Calculated properties

Formula; Symmetry; Case; Method; Remark; Result
amorphous Ga-Zn oxide (Ga:Zn = 1:5); -; O atom (neighbours Ga at 1.92 Å (which has 4 O), Zn at 1.93 Å (4 O), Zn at 2.10 Å (4 O), Zn at 2.13 Å (4 O)), defect-free, quenched sample 5, 1 eV broadening, energy scale calibrated to ZnO's measured peak; r2SCAN with a full core hole; "not checked against measurements; a learned potential made the glass"; "O K-edge absorption cross section at the 1st of 3 peaks 1.08 Mb; oxygen K-edge photoabsorption cross section at peak 2 of 3 1.01 Mb; σ_peak (O K-edge XAS, peak 3 of 3) 0.51 Mb"
AlN (P63mc) with Sn on 2.78% of the Al sites (1.3×10²¹ cm⁻³); -; periodic array of neutral dopants, at the undoped r2SCAN lattice, no spin-orbit coupling; DFT-r2SCAN; "not checked against measurements; one dopant per cell can't show mixed charge states"; number of itinerant carriers in the host bands per dopant 0.00
initially bare Rh(111), after adsorbing 4.0 O per nm²; -; reaction H2O(g) → O(surface) + H2(g), 0.75 nm² cell; rev-vdW-DF2//r2SCAN+rVV10; "r2SCAN+rVV10 missed its lab check; r2SCAN+rVV10's magnetism here may be an artefact"; mean ΔE_rxn from zero up to this coverage 0.24 eV
aqueous [Ti(HPO4)2(OH)2(H2O)]²⁻; -; "octahedral, singlet, ligand bound by 3 phosphoryl O, protonated at phosphoryl O ×2; ligand, in any protonation state: phosphate"; ωB97M-V/SMD//B3LYP-D4 with 12 explicit outer waters; -; total charge on the outer waters from IAO population analysis -0.30 e
HZO; #7; pair made of an O-site vacancy and a N-for-O substitution, polar orthorhombic phase, Hf and Zr in alternate (001) planes, charge 0, spin 1/2, on the O site with 1 Hf and 2 Zr at a mean 2.11 Å and the O site with 2 Hf and 2 Zr at a mean 2.19 Å, about C1 symmetry, nucleus: Hf with 6 O at 2.06 to 2.27 Å and 1 N at 2.15 Å, 6.39 Å from the atom with the most spin; DD-PBE0 on HSE06 geometries; the isotropic part lacks core polarization; "Hf-177 isotropic HFCC 25.7 MHz; ¹⁷⁷Hf dipolar HFC A_dip (A∥ = A_iso + 2A_dip) 0.91 MHz"
zinc orthostannate; #91; Na-for-Zn substitution, 4a site, 6-fold coordinated by O, average neighbour distance 2.12 Å, with elemental reservoirs; DFT-HSE06; "a lower state may be missing; not checked against measurements"; "defect formation energy at mid-gap 1.28 eV; thermodynamically stable charge state at E_F = E_VBM + E_g/2 -1 e; formation energy E_f of the defect with charge +1 for a Fermi level at the top of the valence band 1.94 eV; formation energy E_f of the defect with charge 0 for a Fermi level at the top of the valence band 2.40 eV; formation energy E_f of the defect with charge -1 for a Fermi level at the top of the valence band 2.93 eV"
reaction Ti(CH3)2Cp2* → Ti(CH2)(CH3)Cp2* + H* on Si/Ti-terminated C54-TiSi2(131) (axes a < b < c); -; -; harmonic transition-state theory on optB88-vdW//rev-vdW-DF2; "the same calculation in rev-vdW-DF2 missed its lab check on barriers; the barrier may be too low, as DFT didn't follow the whole path"; "log10 of the forward rate coefficient in s⁻¹ at 200 °C 5.2; log10 of the forward rate coefficient in s⁻¹ at 300 °C 6.4; log10 of the forward rate coefficient in s⁻¹ at 400 °C 7.3; log10 of the reaction probability per gas-surface collision at 300 °C 0.0"
non-crystalline Ga-Zn oxide of metal composition Ga:Zn = 1:2; -; "Zn atom (neighbours O at 1.89, 1.97, 2.01 and 2.02 Å; nearest metal Zn at 2.80 Å; 3.1 Å from the defect) at interstitial H (charge +1; as a hydroxyl; nearest metals Ga at 2.4 Å, Zn at 2.4 Å, Zn at 2.5 Å, Zn at 2.9 Å and Zn at 3.0 Å)"; HSE06 ΔSCF on r2SCAN geometries; "not checked against measurements; a learned potential made the glass; includes a lasting rearrangement of the glass; without the cell's charged background, about 0.2 eV higher per unit of positive charge"; Zn 2p chemical shift in binding energy, referenced to the average of all Zn sites in the defect-free film -0.01 eV